Simulation summary

Formula & Space group & Case & Theory & Remark & Result \\
\hline
3R-MoS2 & R3m & interstitial Pt & r²SCAN+rVV10 & - & Bader charge of the Pt atom in charge state +1 0.16 e; Bader charge of the Pt atom in charge state 0 0.08 e \\
orthorhombic MgZnO$_{2}$ & #26 & $\mathrm{Pt_{Mg}}$ center, ordered phase of the alloy & DFT-r2SCAN & this charge state isn't settled & Bader charge of the Pt atom in charge state +1 1.08 e; Bader charge of the Pt atom in charge state 0 0.67 e \\
rhombohedral BaTiO3 & R3m & interstitial Pt & DFT-r2SCAN & - & Bader charge of the Pt atom in charge state +5 1.38 e; Bader charge of the Pt atom in charge state +4 1.16 e; Bader charge of the Pt atom in charge state +3 1.00 e; Bader charge of the Pt atom in charge state +2 0.77 e \\